DFT results

## (-111)-oriented monoclinic ZrO2 after surface hydroxylation (4.5 × 10¹⁴ OH/cm² in bridging sites), C atom (bonded to 3 H and Si; one of 3 alike) of intact adsorbed SiMe3(OEt), coverage 0.75 per nm²
HSE06 ΔSCF on r²SCAN+rVV10 geometries results
remark: its lab check passed, but had no case like this; a bond of the surface opens
C 1s core ionization energy (relative to the vacuum level of the surface with no adsorbate, calibrated using one experimental peak): 289.58 eV

## W2N [I41/amd], Ca on W's site
r2SCAN meta-GGA results
Bader charge on Ca: 1.20 e
local magnetic moment on Ca: 0 Bohr magnetons
defect relaxation volume: 6.9 Å3
closest Ca-N contact: 2.24 angstrom

## regular Si-O bond near the interface of SiO2-covered Si0.5Ge0.5(001) strained to the Si lattice constant, 0.6 Å into the Si0.5Ge0.5 from interface 1, total charge 0, reaction: Si-O + HF → Si-F + H-O
HSE06 hybrid DFT results
remark: one path at one site in one model; not checked against measurements
initial-state energy relative to the isolated neutral site and gas-phase HF: 0.24 eV
energy of the transition state with respect to the neutral site plus free HF: 1.24 eV
relative energy of the final state (zero: separated neutral site and HF gas molecule): 0.76 eV

## amorphous In-Ga-O with In:Ga = 1:5, O atom (bonded to 1 In and 2 Ga; 2.96 Å from the defect) at an O vacancy with two H 3.9 and 4.1 Å away (charge 0; as two H on metals; the missing O was bonded to 3 Ga; the metals nearest to the vacant site are Ga at 2.1 Å, Ga at 2.1 Å, Ga at 2.8 Å, Ga at 2.9 Å and Ga at 2.9 Å)
HSE06 on r²SCAN geometries results
remark: such values missed their lab check; a learned potential made the glass; includes a lasting rearrangement of the glass
NQCC C_Q for ¹⁷O: 4.31 MHz

## Ru [P63/mmc], ordered alloy with Al on 1 of 16 Ru sites, neutral Ru15Al cell of symmetry P-6m2, in tension along [0001], other stresses relaxed
RPBE results
remark: not checked against measurements; earlier instabilities weren't tested; the pure host has one before its peak
ideal strength in tension (first peak of the true stress vs. strain curve): 30.1 GPa
engineering strain corresponding to the ideal tensile strength: 12.5 %
change in ideal tensile strength relative to the pure host: -24.4 %

## magnesium monoxide (MgO) [Fm-3m], fluorine–titanium complex (FO–TiMg), charge 0, spin 3/2, about Cs symmetry, nucleus: O with 5 Mg at 2.00 to 2.11 Å and 1 Ti at 2.22 Å, 2.22 Å from the atom with the most spin, mean of 2 alike
DD-PBE0 on HSE06 geometries results
isotropic hyperfine parameter a for ¹⁷O: -6.64 MHz
axial component of the ¹⁷O hyperfine tensor, (A∥ − A_iso)/2: 1.59 MHz
¹⁷O NQCC: -0.17 MHz
spin density integrated over the atom's Voronoi cell: 0.083 electrons

## the reaction SiH2Cl2* → SiH2Cl* + Cl* on Si-terminated MnP-type RhSi(011) (axes b < a < c) precovered with 12.6 Si per nm², 1.58 nm² cell
optB88-vdW//rev-vdW-DF2 results
remark: the same calculation in rev-vdW-DF2 missed its lab check on clean surfaces' barriers; the surface itself rearranges; the search may have missed a lower arrangement of the layer
reverse reaction barrier with respect to separately adsorbed products: 1.39 eV

## the reaction (CH3)3CNH2* → CH3C(CH2)(CH3)NH2* + H* on Mo(110) precovered with 2.3 (Cp) per nm², 1.75 nm² cell
harmonic transition-state theory on rev-vdW-DF2 results
remark: this method missed its lab check on clean surfaces' barriers; any barrier to entering the layer is left out; may be too fast, as any rise to the separated fragments isn't counted
log10 of the reactive uptake coefficient at 300 °C, excluding site blocking by the layer: -1.6